{"compound": "the aqueous conversion of [Fe(C3H7NO2)(OH)(H2O)4]²⁺ (octahedral, sextet, ligand bound by 1 carboxyl O, protonated at amine N) to [Fe(C3H7NO2)(OH)(H2O)3]²⁺ (octahedral, sextet, ligand bound by 2 carboxyl O, protonated at amine N)", "system": "balanced by liquid water; ligand, in any protonation state: L-alaninate", "method": "r2SCAN-D4/SMD//B3LYP-D4 with no outer waters", "remark": "not checked against measurements", "standard free energy change ΔG° at 25 °C [kJ/mol]": 8.7}
{"compound": "the aqueous conversion of [Cu(CH4N2O)(H2O)2]⁺ (distorted T-shaped, singlet, ligand bound by 1 carbonyl O) to [Cu(CH4N2O)(H2O)]⁺ (linear, singlet, ligand bound by 1 carbonyl O)", "system": "balanced by liquid water; ligand, in any protonation state: urea", "method": "r2SCAN-D4/SMD//B3LYP-D4 with no outer waters", "remark": "not checked against measurements", "standard free energy change ΔG° at 25 °C [kJ/mol]": -1.8}
{"compound": "aqueous conversion of C6H8O7 (singlet, protonated at alcohol O and carboxyl O ×3) to C6H8O7 (singlet, closed by a hydrogen bond from an acidic OH to another of its oxygens, protonated at alcohol O and carboxyl O ×3)", "system": "ligand, in any protonation state: citrate", "method": "r2SCAN-D4/SMD//B3LYP-D4 with no outer waters", "remark": "not checked against measurements", "standard free energy change ΔG° at 25 °C [kJ/mol]": 2.1}
{"compound": "aqueous conversion of [Hf(C2H3O2)(OH)5]²⁻ (distorted pentagonal bipyramidal, singlet, ligand bound by 2 carboxyl O) to [Hf(C2H3O2)(OH)5]²⁻ (octahedral, singlet, ligand bound by 1 carboxyl O)", "system": "ligand, in any protonation state: acetate", "method": "PBE0-D3(BJ)/SMD//B3LYP-D4 with no outer waters", "remark": "not checked against measurements", "standard free energy change ΔG° at 25 °C [kJ/mol]": -8.1}
{"compound": "aqueous conversion of [In(C3H11N2)(OH)(H2O)4]³⁺ (octahedral, singlet, ligand bound by 1 amine N, protonated at amine N) to [In(C3H11N2)(OH)(H2O)5]³⁺ (pentagonal bipyramidal, singlet, ligand bound by 1 amine N, protonated at amine N)", "system": "balanced by liquid water; ligand, in any protonation state: 1,3-diaminopropane", "method": "ωB97M-V/SMD//B3LYP-D4 with no outer waters", "remark": "not checked against measurements", "standard free energy change ΔG° at 25 °C [kJ/mol]": 26.5}
{"compound": "aqueous conversion of [Pb(HPO4)(H2O)3] (seesaw, singlet, ligand bound by 1 phosphoryl O, protonated at phosphoryl O) to [Pb(HPO4)(H2O)5] (pentagonal pyramidal, singlet, ligand bound by 1 phosphoryl O, protonated at phosphoryl O)", "system": "balanced by liquid water; ligand, in any protonation state: phosphate", "method": "ωB97M-V/SMD//B3LYP-D4 with 12 explicit outer waters and a learned potential's vibrations", "remark": "not checked against measurements; unsure by about 10 kJ/mol", "standard free energy change ΔG° at 25 °C [kJ/mol]": 0.0}
{"compound": "the aqueous conversion of [Y(C2H4NO2)(H2O)6]²⁺ (square antiprismatic, singlet, ligand bound by 1 amine N and 1 carboxyl O) to [Y(C2H4NO2)(H2O)7]²⁺ (tricapped trigonal prismatic, singlet, ligand bound by 1 amine N and 1 carboxyl O)", "system": "balanced by liquid water; ligand, in any protonation state: glycinate", "method": "ωB97M-V/SMD//B3LYP-D4 with 12 explicit outer waters and a learned potential's vibrations", "remark": "not checked against measurements; unsure by about 10 kJ/mol", "standard free energy change ΔG° at 25 °C [kJ/mol]": 27.0}
{"compound": "the aqueous conversion of [Bi(NO3)(H2O)7]²⁺ (square antiprismatic, singlet, ligand bound by 1 O) to [Bi(NO3)(H2O)5]²⁺ (pentagonal bipyramidal, singlet, ligand bound by 2 O)", "system": "balanced by liquid water; ligand, in any protonation state: nitrate", "method": "PBE0-D3(BJ)/SMD//B3LYP-D4 with no outer waters", "remark": "not checked against measurements", "standard free energy change ΔG° at 25 °C [kJ/mol]": 5.6}